DFT results

cassiterite (stannic oxide), (001) surface, 6.4 Å film by PBE0@PBE -> IP 8.74 eV; vs lab value: SnO2 (P42/mnm): ionisation energy = 8.6 eV
rhombohedral GeSi<sub>2</sub>N<sub>4</sub> (space group R3m, rhombohedral), O<sub>N</sub> (site 3 of 4), 1 in 16 by PBE+D3 (remark: doubtful: it includes the strain energy of another functional's geometry) -> substitutional energy -0.37 eV
AgP2 (space group P21/c), Ge substituting for P (5-fold site), 1 in 16 by LDA (remark: doubtful: it includes the strain energy of another functional's geometry) -> substitutional energy 0.47 eV
monoclinic SnZr<sub>2</sub>HfSe<sub>8</sub> (space group C2/m, monoclinic), nanosheet, 2 layers by LDA -> work function φ 5.87 eV